Calculated properties

compound, space group, case, functional, nuclear quadrupole splitting of Ir [mm/s], iridium electric field gradient (V_zz) [×10²¹ V/m²], quadrupole asymmetry parameter for iridium
TaWIr2, "Pmmm, orthorhombic", 193Ir Mössbauer effect, DFT (r2SCAN), -0.35, -2.17, 0.46
YIr3Si2, "P6/mmm, hexagonal", 193Ir Mössbauer effect, DFT (r2SCAN), 2.12, 13.5, 0.29